Simulation summary

1. amorphous InGaZnO4 of low density (5.53 g/cm³), Zn atom (bonded to 4 O; 3.49 Å from the defect) at an O vacancy holding one H (charge +1; as H on metal; the missing O was bonded to 2 In, 1 Ga and 1 Zn; nearest metals Ga at 1.7 Å, Zn at 2.0 Å, In at 2.6 Å, In at 2.9 Å and Ga at 3.2 Å): HSE06 on r2SCAN geometries (remark: such values missed their lab check; a learned potential made the glass) quadrupole coupling C_Q of ⁶⁷Zn 22.9 MHz